Relaxed structures from a DFT study of CHCHCCH(O)CH2CH2CC adsorbed on Ir(100)

They can include metastable forms and reference structures, such as a clean host or a free molecule. Learned potentials proposed many of the starting structures, and made any amorphous part.

A slab (C8H7Ir80O), relaxed in rev-vdW-DF2 with the first 48 atoms held:
96
Lattice="10.9144 0 0 0 10.9144 0 0 0 25" pbc="T T F"
Ir 0 0 6
Ir 2.729 0 6
Ir 5.457 0 6
Ir 8.186 0 6
Ir 0 2.729 6
Ir 2.729 2.729 6
Ir 5.457 2.729 6
Ir 8.186 2.729 6
Ir 0 5.457 6
Ir 2.729 5.457 6
Ir 5.457 5.457 6
Ir 8.186 5.457 6
Ir 0 8.186 6
Ir 2.729 8.186 6
Ir 5.457 8.186 6
Ir 8.186 8.186 6
Ir 1.364 1.364 7.929
Ir 4.093 1.364 7.929
Ir 6.822 1.364 7.929
Ir 9.55 1.364 7.929
Ir 1.364 4.093 7.929
Ir 4.093 4.093 7.929
Ir 6.822 4.093 7.929
Ir 9.55 4.093 7.929
Ir 1.364 6.822 7.929
Ir 4.093 6.822 7.929
Ir 6.822 6.822 7.929
Ir 9.55 6.822 7.929
Ir 1.364 9.55 7.929
Ir 4.093 9.55 7.929
Ir 6.822 9.55 7.929
Ir 9.55 9.55 7.929
Ir 0 0 9.859
Ir 2.729 0 9.859
Ir 5.457 0 9.859
Ir 8.186 0 9.859
Ir 0 2.729 9.859
Ir 2.729 2.729 9.859
Ir 5.457 2.729 9.859
Ir 8.186 2.729 9.859
Ir 0 5.457 9.859
Ir 2.729 5.457 9.859
Ir 5.457 5.457 9.859
Ir 8.186 5.457 9.859
Ir 0 8.186 9.859
Ir 2.729 8.186 9.859
Ir 5.457 8.186 9.859
Ir 8.186 8.186 9.859
Ir 1.354 1.364 11.813
Ir 4.091 1.365 11.787
Ir 6.81 1.358 11.827
Ir 9.534 1.357 11.818
Ir 1.365 4.101 11.812
Ir 4.09 4.113 11.81
Ir 6.826 4.093 11.812
Ir 9.573 4.08 11.842
Ir 1.366 6.833 11.816
Ir 4.084 6.823 11.819
Ir 6.825 6.827 11.804
Ir 9.565 6.802 11.826
Ir 6.82 9.549 11.805
Ir 9.539 9.546 11.809
Ir 1.365 9.56 11.814
Ir 4.095 9.552 11.803
Ir 8.168 2.727 13.642
Ir 5.482 5.48 13.63
Ir 8.171 5.465 13.639
Ir 2.729 8.198 13.632
Ir 5.463 8.185 13.633
Ir 8.184 8.189 13.633
Ir 10.906 8.181 13.625
Ir 8.174 10.901 13.639
Ir 10.842 2.749 13.73
Ir 2.78 2.76 13.707
Ir 5.463 2.781 13.728
Ir 2.794 5.484 13.675
Ir 10.855 5.473 13.723
Ir 5.442 10.9 13.718
Ir 10.894 10.895 13.672
Ir 2.688 10.87 13.894
C 4.143 0.974 14.839
C 1.39 2.877 15.203
C 1.195 0.321 15.313
C 4.113 2.311 15.29
O 1.427 5.305 15.257
C 0.793 1.671 15.693
C 1.574 4.104 16.059
H 1.094 10.481 16.105
H 3.562 4.928 16.212
H 0.115 1.754 16.556
C 3.805 2.831 16.672
C 2.988 4.136 16.724
H 0.78 4.16 16.829
H 3.28 2.026 17.217
H 4.755 2.998 17.209
H 2.885 4.446 17.775

A slab (C8H7Ir80O), relaxed in rev-vdW-DF2 with the first 48 atoms held:
96
Lattice="10.9144 0 0 0 10.9144 0 0 0 25" pbc="T T F"
Ir 0 0 6
Ir 2.729 0 6
Ir 5.457 0 6
Ir 8.186 0 6
Ir 0 2.729 6
Ir 2.729 2.729 6
Ir 5.457 2.729 6
Ir 8.186 2.729 6
Ir 0 5.457 6
Ir 2.729 5.457 6
Ir 5.457 5.457 6
Ir 8.186 5.457 6
Ir 0 8.186 6
Ir 2.729 8.186 6
Ir 5.457 8.186 6
Ir 8.186 8.186 6
Ir 1.364 1.364 7.929
Ir 4.093 1.364 7.929
Ir 6.822 1.364 7.929
Ir 9.55 1.364 7.929
Ir 1.364 4.093 7.929
Ir 4.093 4.093 7.929
Ir 6.822 4.093 7.929
Ir 9.55 4.093 7.929
Ir 1.364 6.822 7.929
Ir 4.093 6.822 7.929
Ir 6.822 6.822 7.929
Ir 9.55 6.822 7.929
Ir 1.364 9.55 7.929
Ir 4.093 9.55 7.929
Ir 6.822 9.55 7.929
Ir 9.55 9.55 7.929
Ir 0 0 9.859
Ir 2.729 0 9.859
Ir 5.457 0 9.859
Ir 8.186 0 9.859
Ir 0 2.729 9.859
Ir 2.729 2.729 9.859
Ir 5.457 2.729 9.859
Ir 8.186 2.729 9.859
Ir 0 5.457 9.859
Ir 2.729 5.457 9.859
Ir 5.457 5.457 9.859
Ir 8.186 5.457 9.859
Ir 0 8.186 9.859
Ir 2.729 8.186 9.859
Ir 5.457 8.186 9.859
Ir 8.186 8.186 9.859
Ir 1.366 1.358 11.813
Ir 4.089 1.361 11.798
Ir 6.825 1.363 11.816
Ir 9.568 1.374 11.838
Ir 1.353 4.105 11.808
Ir 4.084 4.099 11.819
Ir 6.804 4.095 11.821
Ir 9.53 4.104 11.805
Ir 1.367 6.827 11.811
Ir 4.093 6.823 11.813
Ir 6.818 6.822 11.811
Ir 9.552 6.823 11.815
Ir 1.363 9.549 11.815
Ir 6.839 9.538 11.788
Ir 4.085 9.556 11.819
Ir 9.573 9.575 11.832
Ir 8.165 2.742 13.638
Ir 5.446 5.475 13.639
Ir 8.17 5.467 13.634
Ir 2.729 8.18 13.628
Ir 5.468 8.175 13.63
Ir 8.19 8.185 13.635
Ir 10.913 8.196 13.63
Ir 8.187 10.909 13.64
Ir 10.873 0.001 13.722
Ir 10.841 2.733 13.672
Ir 2.758 2.765 13.745
Ir 5.452 2.777 13.747
Ir 2.714 5.465 13.713
Ir 10.865 5.492 13.701
Ir 5.54 10.855 13.713
Ir 2.803 10.865 13.8
C 4.268 0.915 14.794
C 1.307 2.728 15.203
O 1.328 0.279 15.329
C 4.102 2.218 15.289
C 1.359 5.271 15.261
C 0.813 3.998 15.672
H 1.307 6.079 16.002
C 1.328 1.515 16.102
H 0.108 3.995 16.518
H 0.388 1.474 16.683
C 3.704 2.5 16.703
H 3.431 3.559 16.821
C 2.532 1.554 17.087
H 2.909 0.523 17.184
H 4.551 2.297 17.38
H 2.154 1.854 18.077

A slab (C8H7Ir80O), relaxed in rev-vdW-DF2 with the first 48 atoms held:
96
Lattice="10.9144 0 0 0 10.9144 0 0 0 25" pbc="T T F"
Ir 0 0 6
Ir 2.729 0 6
Ir 5.457 0 6
Ir 8.186 0 6
Ir 0 2.729 6
Ir 2.729 2.729 6
Ir 5.457 2.729 6
Ir 8.186 2.729 6
Ir 0 5.457 6
Ir 2.729 5.457 6
Ir 5.457 5.457 6
Ir 8.186 5.457 6
Ir 0 8.186 6
Ir 2.729 8.186 6
Ir 5.457 8.186 6
Ir 8.186 8.186 6
Ir 1.364 1.364 7.929
Ir 4.093 1.364 7.929
Ir 6.822 1.364 7.929
Ir 9.55 1.364 7.929
Ir 1.364 4.093 7.929
Ir 4.093 4.093 7.929
Ir 6.822 4.093 7.929
Ir 9.55 4.093 7.929
Ir 1.364 6.822 7.929
Ir 4.093 6.822 7.929
Ir 6.822 6.822 7.929
Ir 9.55 6.822 7.929
Ir 1.364 9.55 7.929
Ir 4.093 9.55 7.929
Ir 6.822 9.55 7.929
Ir 9.55 9.55 7.929
Ir 0 0 9.859
Ir 2.729 0 9.859
Ir 5.457 0 9.859
Ir 8.186 0 9.859
Ir 0 2.729 9.859
Ir 2.729 2.729 9.859
Ir 5.457 2.729 9.859
Ir 8.186 2.729 9.859
Ir 0 5.457 9.859
Ir 2.729 5.457 9.859
Ir 5.457 5.457 9.859
Ir 8.186 5.457 9.859
Ir 0 8.186 9.859
Ir 2.729 8.186 9.859
Ir 5.457 8.186 9.859
Ir 8.186 8.186 9.859
Ir 1.364 1.374 11.814
Ir 4.092 1.367 11.813
Ir 6.821 1.359 11.82
Ir 9.55 1.379 11.823
Ir 1.358 4.093 11.815
Ir 4.083 4.101 11.805
Ir 6.822 4.085 11.822
Ir 9.548 4.087 11.817
Ir 1.367 6.808 11.814
Ir 4.097 6.833 11.827
Ir 6.812 6.799 11.821
Ir 9.547 6.827 11.79
Ir 6.82 9.542 11.814
Ir 1.372 9.561 11.809
Ir 4.115 9.564 11.836
Ir 9.552 9.552 11.8
Ir 0.014 0.018 13.628
Ir 2.72 0.016 13.641
Ir 2.725 2.74 13.634
Ir 10.913 2.733 13.643
Ir 2.728 5.45 13.64
Ir 5.445 5.452 13.632
Ir 2.71 8.193 13.633
Ir 5.441 2.74 13.686
Ir 8.152 2.696 13.732
Ir 8.198 5.451 13.724
Ir 10.911 5.465 13.74
Ir 0.046 8.224 13.696
Ir 5.354 8.179 13.693
Ir 8.259 8.198 13.694
Ir 8.249 10.892 13.656
Ir 5.419 10.905 13.756
C 9.543 6.488 14.852
O 6.763 8.269 15.196
C 7.003 10.695 15.244
C 6.771 2.33 15.255
C 9.611 7.846 15.257
C 6.366 0.985 15.681
H 6.721 3.098 16.041
C 6.916 9.409 16.061
H 9.98 9.66 16.236
H 5.688 0.935 16.547
C 9.48 8.71 16.484
H 5.994 9.46 16.676
C 8.059 9.024 17.028
H 10.054 8.25 17.308
H 7.68 8.14 17.565
H 8.17 9.831 17.771

A slab (C8H7Ir80O), relaxed in rev-vdW-DF2 with the first 48 atoms held:
96
Lattice="10.9144 0 0 0 10.9144 0 0 0 25" pbc="T T F"
Ir 0 0 6
Ir 2.729 0 6
Ir 5.457 0 6
Ir 8.186 0 6
Ir 0 2.729 6
Ir 2.729 2.729 6
Ir 5.457 2.729 6
Ir 8.186 2.729 6
Ir 0 5.457 6
Ir 2.729 5.457 6
Ir 5.457 5.457 6
Ir 8.186 5.457 6
Ir 0 8.186 6
Ir 2.729 8.186 6
Ir 5.457 8.186 6
Ir 8.186 8.186 6
Ir 1.364 1.364 7.929
Ir 4.093 1.364 7.929
Ir 6.822 1.364 7.929
Ir 9.55 1.364 7.929
Ir 1.364 4.093 7.929
Ir 4.093 4.093 7.929
Ir 6.822 4.093 7.929
Ir 9.55 4.093 7.929
Ir 1.364 6.822 7.929
Ir 4.093 6.822 7.929
Ir 6.822 6.822 7.929
Ir 9.55 6.822 7.929
Ir 1.364 9.55 7.929
Ir 4.093 9.55 7.929
Ir 6.822 9.55 7.929
Ir 9.55 9.55 7.929
Ir 0 0 9.859
Ir 2.729 0 9.859
Ir 5.457 0 9.859
Ir 8.186 0 9.859
Ir 0 2.729 9.859
Ir 2.729 2.729 9.859
Ir 5.457 2.729 9.859
Ir 8.186 2.729 9.859
Ir 0 5.457 9.859
Ir 2.729 5.457 9.859
Ir 5.457 5.457 9.859
Ir 8.186 5.457 9.859
Ir 0 8.186 9.859
Ir 2.729 8.186 9.859
Ir 5.457 8.186 9.859
Ir 8.186 8.186 9.859
Ir 1.35 1.358 11.793
Ir 4.088 1.356 11.816
Ir 6.821 1.371 11.816
Ir 9.548 1.371 11.81
Ir 1.354 4.099 11.81
Ir 4.107 4.093 11.799
Ir 6.822 4.104 11.828
Ir 9.557 4.094 11.815
Ir 1.37 6.826 11.809
Ir 4.103 6.821 11.817
Ir 6.832 6.831 11.819
Ir 9.561 6.824 11.812
Ir 4.082 9.526 11.842
Ir 6.803 9.546 11.823
Ir 1.36 9.553 11.809
Ir 9.546 9.559 11.803
Ir 2.711 0 13.635
Ir 5.462 0.018 13.643
Ir 8.192 0.002 13.634
Ir 10.905 0.006 13.631
Ir 8.205 2.727 13.637
Ir 10.903 2.732 13.634
Ir 8.214 5.464 13.628
Ir 8.193 8.199 13.623
Ir 2.673 2.665 13.71
Ir 0.028 5.491 13.728
Ir 2.745 8.228 13.726
Ir 10.902 8.211 13.684
Ir 5.475 8.274 13.705
Ir 5.514 2.702 13.753
Ir 2.736 5.38 13.756
Ir 5.533 5.399 13.757
C 3.658 3.916 14.808
C 2.92 6.77 15.246
C 4.969 4.042 15.289
C 0.358 6.873 15.26
O 5.367 6.907 15.274
C 1.679 7.336 15.688
H 10.495 6.917 16.036
C 4.184 6.83 16.097
H 1.699 8.034 16.539
C 5.312 4.506 16.669
H 6.362 4.829 16.707
H 4.158 7.778 16.67
C 4.352 5.649 17.1
H 3.353 5.224 17.292
H 5.193 3.673 17.383
H 4.725 6.055 18.052
